Computed values

EAM (force field) run on PtAu in P4/mmm, tetragonal finished: volume = 17.1 Å³/atom
r²SCAN run on PdPtF8 in Imm2 finished: volume = 12.7 Å³/atom